First-principles data

r2SCAN run on B11 TiAu [P4/nmm], Pt substituting for Au, 1 in 16 finished: lattice constant a = 3.325 Å, c = 6.071 Å, average distance from the impurity site to the 14 nearest atoms = 2.974 Å, relative change in mean atomic volume = -0.305 %
PET-OMAD-S (machine-learned potential) run on ScZrRuGa(110) slab [P4mm, No. 99], t_film = 6.9 Å finished: surface energy γ = 1.68 J/m2